Simulation summary

Crystal, Symmetry, Functional, Remark, Result
hexagonal In₃CrLa₃Ge₂, P6̄2m, r2SCAN, -, calculated band gap Eg 0.00 eV
rhombohedral Sc₈PTe₄Se₃, R3̄m, r2SCAN, "metallic, and in good metals electrons carry most of the heat", Pugh's ratio B/G 1.75; compressional wave velocity 5.09 km s⁻¹; transverse wave speed cT 2.90 km s⁻¹; average acoustic velocity 3.22 km s⁻¹; Debye temperature 339 K; minimum lattice contribution to the thermal conductivity 0.76 W/m-K
AgMo6Te6, C2/m, r²SCAN+rVV10, -, volume-normalized absorption cross section of a small nanosphere in water (400–700 nm) 7.0 μm²/μm³; volume-normalized absorption cross section of a small nanosphere in water (700–1350 nm) 2.3 μm²/μm³
orthorhombic Ba₄Sb₂SiSe₁₁, Cmc2₁, r²SCAN+rVV10, -, density of states effective mass for electrons 1.3 m0; effective conduction band density of states (300 K) 3.6e+19 cm^-3; energy separation between the two lowest conduction bands 0.00 eV; hole effective mass 1.0 m0; density of states effective mass of holes 1.4 m0; effective density of states in the valence band at 300 K 4.1e+19 cm^-3
cubic Na₂MoO₆Se, P2₁3, r2SCAN, -, mean Na Bader volume 9.2 Å3; mean Mo Bader volume 9.3 Å3; mean Se Bader volume 16.6 Å3; mean O Bader volume 16.6 Å3
monoclinic MnSrLiCl₆, C2, r²SCAN+U+rVV10, -, E_VBM − E_VBM(opposite spin) 0.52 eV; conduction band edge splitting ΔEc between spin channels 2.73 eV
monoclinic Al₆GaZn₂, C2/m, r2SCAN, -, volume-normalized absorption cross section of a small nanosphere in water (400–700 nm) 2.5 μm²/μm³; volume-normalized absorption cross section of a small nanosphere in water (700–1350 nm) 0.76 μm²/μm³
La4SnSbN, Cmcm, r²SCAN+rVV10, -, net μ_spin (SOC) 1.48 μB per formula unit
tetragonal Pt₉Y₂Ge, P4/mmm, r2SCAN, -, volume-normalized absorption cross section of a small nanosphere in water (400–700 nm) 9.6 μm²/μm³; volume-normalized absorption cross section of a small nanosphere in water (700–1350 nm) 4.1 μm²/μm³
tetragonal Cu₂Pd₉W, P4/mmm, r2SCAN, -, closest Pd–Cu contact distance 2.69 Å; first-neighbor distance r(Pd–Pd) 2.71 Å; closest W–Pd contact distance 2.71 Å
orthorhombic ULa₂O₆, Immm, r2SCAN, -, density of states effective mass for electrons 13 m0; effective conduction band density of states (300 K) 1.2e+21 cm^-3; energy separation between the two lowest conduction bands 0.39 eV; hole effective mass 2.3 m0; density of states effective mass of holes 7.6 m0; effective density of states in the valence band at 300 K 5.2e+20 cm^-3
monoclinic Rb₂O₂F₂, P2₁/c, r2SCAN, -, Bader partial charge averaged over Rb sites 0.89 e; Bader partial charge averaged over O sites -0.01 e; Bader partial charge averaged over F sites -0.88 e